Computed values

Ba3Ga2O6 (I4/mmm) was studied in r2SCAN, where its reciprocal of the direction-averaged inverse hole effective mass equals 1.204 m_0.
Within r2SCAN+rVV10+SOC, silver yttrium indium iodide (Ag2YInI6) (R3) is found to have a reciprocal of the direction-averaged inverse hole effective mass of 1.354 m_0.
Within LDA, In2SrCl2Br2 (C2/m) is found to have a reciprocal of the direction-averaged inverse hole effective mass of 0.894 m_0.
Zr3Pt3GeSi2 (Imm2) was studied in GLLB-SC, where its reciprocal of the direction-averaged inverse hole effective mass equals 0.435 m_0.
TiGe3C4 (R3m) was studied in r2SCAN, where its reciprocal of the direction-averaged inverse hole effective mass equals 0.499 m_0.
Within r2SCAN+D4, FrCs2I3Br6 (C2/m) (remark: doubtful) is found to have a reciprocal of the direction-averaged inverse hole effective mass of 1.477 m_0.
Within PBEsol+D3(BJ), NaBeAs (P-6m2) is found to have a reciprocal of the direction-averaged inverse hole effective mass of 0.489 m_0.
Within vdW-DF-C09, strontium platinum tungsten oxide (SrPtWO6) (P312) is found to have a reciprocal of the direction-averaged inverse hole effective mass of 1.476 m_0.
MgCdGe2P4 (I-4) was studied in MS0, where its reciprocal of the direction-averaged inverse hole effective mass equals 0.328 m_0.
CaPbF6 (R-3) was studied in r2SCAN+D3(BJ) (remark: doubtful), where its reciprocal of the direction-averaged inverse hole effective mass equals 8.634 m_0.
K3YI6 (R-3) was studied in PBEsol, where its reciprocal of the direction-averaged inverse hole effective mass equals 0.814 m_0, its shear modulus (VRH average) equals 3.62 GPa, its Young's modulus (Voigt–Reuss–Hill average) equals 9.76 GPa, its second-order elastic constant C11 equals 16.61 GPa, its second-order elastic constant C12 equals 9.56 GPa and its second-order elastic constant C13 equals 8.31 GPa.
Within r2SCAN, NaCd2GaSeS3 (Cm) is found to have a reciprocal of the direction-averaged inverse hole effective mass of 0.486 m_0, a maximum zone-centre phonon frequency ω_max of the modelled cell of 344.6 cm^-1 and a NaCd2GaS4–NaCd2GaSe4 mixing energy (I-42m endmembers as reference) of 2.140 meV per atom.
Within rVV10, SnGeO3 (R3) is found to have a reciprocal of the direction-averaged inverse hole effective mass of 1.079 m_0, a shear modulus (VRH average) of 23.55 GPa, a Young's modulus (Voigt–Reuss–Hill average) of 60.20 GPa, a maximum zone-centre phonon frequency ω_max of the modelled cell of 609.6 cm^-1, a Sn2O3–Ge2O3 mixing energy (R-3 endmembers as reference) of 14.77 meV per atom and a ν_VRH of 0.278.
B2CS (I-42d) was studied in r2SCAN, where its reciprocal of the direction-averaged inverse hole effective mass equals 0.327 m_0.
Na4BrCl3 (Amm2) was studied in r2SCAN (remark: doubtful), where its reciprocal of the direction-averaged inverse hole effective mass equals 2.625 m_0.
Be2Cd2S3Te (R3m) was studied in revTPSS, where its reciprocal of the direction-averaged inverse hole effective mass equals 0.375 m_0.
K4PdPtH4 (Cmmm) was studied in PBEsol (remark: doubtful), where its reciprocal of the direction-averaged inverse hole effective mass equals 0.457 m_0.
Within HSE06, barium silver chloride (BaAg2Cl8) (I422) (remark: doubtful) is found to have a reciprocal of the direction-averaged inverse hole effective mass of 2.461 m_0.
Within WC, Cs2RbBi3Te2SSe3 (P1) (remark: doubtful) is found to have a reciprocal of the direction-averaged inverse hole effective mass of 0.847 m_0.
Within r2SCAN+rVV10, Cs2TiBr5I (I4mm) is found to have a reciprocal of the direction-averaged inverse hole effective mass of 0.822 m_0.
Within r2SCAN+D3(BJ)-ATM, YCuSe2 (C2/m) is found to have a reciprocal of the direction-averaged inverse hole effective mass of 0.479 m_0.
zinc mercury sulfide (Zn5Hg3S8) (P3m1) was studied in WC, where its reciprocal of the direction-averaged inverse hole effective mass equals 0.355 m_0.
LaNaOS (P4/nmm) was studied in BLYP (remark: doubtful), where its reciprocal of the direction-averaged inverse hole effective mass equals 0.858 m_0.
Within r2SCAN+rVV10, cesium potassium lithium phosphide (CsKLiP) (R3m) (remark: doubtful: it relaxed to a cell whose proportions differ from the given one's by over 8%) is found to have a reciprocal of the direction-averaged inverse hole effective mass of 0.439 m_0.
Within mBJ, Ca2BiSbO6 (R-3) is found to have a reciprocal of the direction-averaged inverse hole effective mass of 1.681 m_0.
Within PBEsol, barium bismuth chloride (Ba4BiCl5) (Immm) (remark: doubtful) is found to have a reciprocal of the direction-averaged inverse hole effective mass of 0.464 m_0.
Within rev-vdW-DF2, PbFCl-type LaSeF (P4/nmm) is found to have a reciprocal of the direction-averaged inverse hole effective mass of 0.446 m_0.
scandium yttrium aluminum nitride (Sc2YAlN4) (P4mm) was studied in HLE17, where its reciprocal of the direction-averaged inverse hole effective mass equals 0.475 m_0.
rubidium aluminum telluride (RbAlTe2) (I4/mcm) was studied in r2SCAN, where its reciprocal of the direction-averaged inverse hole effective mass equals 0.704 m_0.
zinc titanium nitride (ZnTiN2) (P3m1) was studied in r2SCAN, where its reciprocal of the direction-averaged inverse hole effective mass equals 0.426 m_0.
Within LAK, CsBa2O6At (R-3) is found to have a reciprocal of the direction-averaged inverse hole effective mass of 1.943 m_0.
zinc cadmium mercury selenide (ZnCd2HgSe4) (Cm) was studied in r2SCAN, where its reciprocal of the direction-averaged inverse hole effective mass equals 0.222 m_0, its maximum zone-centre phonon frequency ω_max of the modelled cell equals 194.2 cm^-1 and its CdHgSe2–ZnCdSe2 mixing energy (Cm endmembers as reference) equals 6.544 meV per atom.